Simulation summary

Crystal & Case & Method & Remark & Result \\
\hline
bilayer of GaSe-type GaInTe2 (Te-In-Ga-Te from the bottom) on GaSe-type GaInTe2 (Te-Ga-In-Te from the bottom) sliding from AbbA BaaB to AbbA CbbC stacking & bottom-up stacking notation, uppercase anions & LDA & not checked against measurements; the LDA lacks long-range dispersion & interlayer binding energy (in AbbA BaaB stacking) 10.57 meV/Å² \\
a bilayer of HfSSe (Se-Hf-S from the bottom) on HfSSe (S-Hf-Se from the bottom) sliding from AbC AcB to AbC BaC stacking & sites lettered from the bottom, anions in capitals & optB86b-vdW & not checked against measurements; sensitive to the choice of valence shells & interlayer binding energy 21.30 meV/Å²; sliding barrier 13.35 meV per unit cell; sliding barrier per area 1.145 meV/Å²; peak interlayer shear stress 272 MPa \\
AbA-BcB-AbA-stacked WS2/MoS2/WS2 heterotrilayer & bottom-up stacking notation, uppercase anions, strained into a commensurate 1×1 cell & rev-vdW-DF2 & not checked against measurements; this method probably binds layers somewhat too strongly & interlayer binding energy (per interface) 22.64 meV/Å² \\
5-layer stack of BN in Ab Ca Bc Ca Ac stacking & bottom-up stacking notation, uppercase anions & rev-vdW-DF2 & not checked against measurements; this method probably binds layers somewhat too strongly & interlayer binding energy (per interface) 21.27 meV/Å² \\
AbA-BcB-AbA-stacked MoSe2/WSe2/MoSe2 heterotrilayer & bottom-up stacking notation, uppercase anions, strained into a commensurate 1×1 cell & rev-vdW-DF2 & not checked against measurements; sensitive to the choice of valence shells & interlayer binding energy (per interface) 22.37 meV/Å² \\
bilayer of H-MoSTe (S-Mo-Te from the bottom) sliding from AbA BaB to AbA CbC stacking & bottom-up stacking notation, uppercase anions & rev-vdW-DF2 & not checked against measurements; rough, as the gap is nearly or fully closed; sensitive to the choice of valence shells & interlayer binding energy (in AbA BaB stacking) 24.53 meV/Å²; sliding barrier (out of AbA BaB stacking) 30.43 meV per unit cell; sliding barrier per area (out of AbA BaB stacking) 3.146 meV/Å²; sliding barrier (out of AbA CbC stacking) 5.13 meV per unit cell; peak interlayer shear stress (out of AbA BaB stacking) 649 MPa \\
an antiparallel bilayer of boron phosphide sliding from Ab Ba to Ab Cb stacking & sites lettered from the bottom, anions in capitals & r2SCAN+rVV10 & not checked against measurements & interlayer binding energy (in Ab Cb stacking) 17.13 meV/Å² \\
parallel bilayer of GaSe-type AlS on PtS2 sliding from AbC AbbA to AbC BccB stacking & bottom-up stacking notation, uppercase anions, strained into a commensurate 1×1 cell & LDA & not checked against measurements; the LDA lacks long-range dispersion & interlayer binding energy (in AbC AbbA stacking) 9.95 meV/Å² \\
bilayer of GaSe-type Ga2SSe (Se-Ga-Ga-S from the bottom) on PtSe2 sliding from AbC AbbA to AbC BccB stacking & bottom-up stacking notation, uppercase anions, strained into a commensurate 1×1 cell & optB86b-vdW & not checked against measurements; sensitive to the choice of valence shells & interlayer binding energy (in AbC AbbA stacking) 20.29 meV/Å²; sliding barrier (out of AbC AbbA stacking) 17.25 meV per unit cell; sliding barrier per area (out of AbC AbbA stacking) 1.458 meV/Å²; sliding barrier (out of AbC BccB stacking) 15.01 meV per unit cell; peak interlayer shear stress (out of AbC AbbA stacking) 359 MPa \\
polar α-In2Se3-type monolayer Ga2Se3 covered with a monolayer of PtSe2 & 1×1 PtSe2 on the octahedral side of a 1×1 polar layer, the latter strained to match with its dipole pointing away from the interface & optB86b-vdW & not checked against measurements; sensitive to the choice of valence shells & interlayer binding energy 22.76 meV/Å²; interlayer spacing between the facing atomic planes 2.900 Å \\
a 4-layer stack of WSe2 in AbA BcB CaC AcA stacking & sites lettered from the bottom, anions in capitals & rev-vdW-DF2 & not checked against measurements; sensitive to the choice of valence shells & interlayer binding energy (per interface) 22.66 meV/Å² \\
a 4-layer stack of GaS in AbbA BaaB AbbA BaaB stacking & sites lettered from the bottom, anions in capitals & LDA & not checked against measurements; the LDA lacks long-range dispersion & interlayer binding energy (per interface) 8.46 meV/Å² \\
a bilayer of ZrSSe (Se-Zr-S from the bottom) on SnSe2 sliding from AbC AbC to AbC BcA stacking & sites lettered from the bottom, anions in capitals, strained to a common lattice & rev-vdW-DF2 & not checked against measurements; sensitive to the choice of valence shells & interlayer binding energy (in AbC AbC stacking) 19.41 meV/Å²; sliding barrier (out of AbC AbC stacking) 27.63 meV per unit cell; sliding barrier per area (out of AbC AbC stacking) 2.243 meV/Å²; sliding barrier (out of AbC BcA stacking) 6.89 meV per unit cell; peak interlayer shear stress (out of AbC AbC stacking) 429 MPa \\
bilayer of GaSe-type Ga2SSe (S-Ga-Ga-Se from the bottom) on GaSe sliding from AbbA BaaB to AbbA CbbC stacking & bottom-up stacking notation, uppercase anions, strained into a commensurate 1×1 cell & r2SCAN+rVV10 & not checked against measurements & interlayer binding energy (in AbbA BaaB stacking) 14.89 meV/Å²; sliding barrier (out of AbbA BaaB stacking) 14.61 meV per unit cell; sliding barrier per area (out of AbbA BaaB stacking) 1.228 meV/Å²; sliding barrier (out of AbbA CbbC stacking) 13.18 meV per unit cell \\
WS2 stack of 5 layers with layer stacking AbA BcB CaC AcA BaB, sites lettered from the bottom & bottom-up stacking notation, uppercase anions & rev-vdW-DF2 & not checked against measurements; this method probably binds layers somewhat too strongly & interlayer binding energy (per interface) 22.63 meV/Å² \\
parallel bilayer of CdI2-type ZnCl2 on GaS sliding from AbbA BcA to AbbA CaB stacking & bottom-up stacking notation, uppercase anions, strained into a commensurate 1×1 cell & LDA & not checked against measurements; the LDA lacks long-range dispersion & interlayer binding energy (in AbbA BcA stacking) 7.53 meV/Å² \\
PtSSe over PtS2 (S, Pt and Se planes from the bottom up) under AbC AbC-to-AbC BcA sliding & bottom-up stacking notation, uppercase anions, strained into a commensurate 1×1 cell & rev-vdW-DF2 & not checked against measurements; sensitive to the choice of valence shells & interlayer binding energy (in AbC AbC stacking) 24.49 meV/Å²; sliding barrier (out of AbC AbC stacking) 72.03 meV per unit cell; sliding barrier per area (out of AbC AbC stacking) 6.472 meV/Å²; sliding barrier (out of AbC BcA stacking) 6.25 meV per unit cell; peak interlayer shear stress (out of AbC AbC stacking) 1480 MPa \\
bilayer of GaSe-type Ga2SSe (S-Ga-Ga-Se from the bottom) on SnS2 sliding from AbC AbbA to AbC BccB stacking & bottom-up stacking notation, uppercase anions, strained into a commensurate 1×1 cell & rev-vdW-DF2 & not checked against measurements; sensitive to the choice of valence shells & interlayer binding energy (in AbC AbbA stacking) 16.37 meV/Å²; sliding barrier (out of AbC AbbA stacking) 18.55 meV per unit cell; sliding barrier per area (out of AbC AbbA stacking) 1.577 meV/Å²; sliding barrier (out of AbC BccB stacking) 14.29 meV per unit cell; peak interlayer shear stress (out of AbC AbbA stacking) 367 MPa \\
α-In2Se3-structured In2S3 bilayer, back to back with the fourfold sides outermost, AbBcA BaCcB → AbBcA CbAaC sliding & under +2% biaxial strain, stacking listed bottom to top, anions in uppercase & rev-vdW-DF2 & not checked against measurements; this method probably binds layers somewhat too strongly & interlayer binding energy 16.90 meV/Å² \\
polar α-In2Se3-type monolayer Ga2S3 covered with a monolayer of GaS & 1×1 top layer, 1×1 polar bottom layer strained to fit, its intrinsic dipole pointing to GaS above its fourfold side & rev-vdW-DF2 & not checked against measurements; this method probably binds layers somewhat too strongly & interlayer binding energy 15.99 meV/Å² \\
bilayer of GaSe-type GaInS2 (S-In-Ga-S from the bottom) on ZrS2 sliding from AbC AbbA to AbC BccB stacking & bottom-up stacking notation, uppercase anions, strained into a commensurate 1×1 cell & LDA & not checked against measurements; the LDA lacks long-range dispersion & interlayer binding energy (in AbC AbbA stacking) 11.04 meV/Å² \\
bilayer of HfSSe (S-Hf-Se from the bottom) on GaSe sliding from AbbA BaC to AbbA CbA stacking & bottom-up stacking notation, uppercase anions, strained into a commensurate 1×1 cell & r2SCAN+rVV10 & not checked against measurements & interlayer binding energy (in AbbA CbA stacking) 15.98 meV/Å²; sliding barrier (out of AbbA CbA stacking) 18.21 meV per unit cell; sliding barrier per area (out of AbbA CbA stacking) 1.520 meV/Å²; sliding barrier (out of AbbA BaC stacking) 9.05 meV per unit cell \\
4-layer stack of H-MoTe2 in AbA CaC AcA CaC stacking & bottom-up stacking notation, uppercase anions & optB86b-vdW & not checked against measurements; sensitive to the choice of valence shells & interlayer binding energy (per interface) 25.71 meV/Å² \\
AbbA-BccB-AbbA-stacked 3-layer GaSe & bottom-up stacking notation, uppercase anions & optB86b-vdW & not checked against measurements; sensitive to the choice of valence shells & interlayer binding energy (per interface) 18.71 meV/Å² \\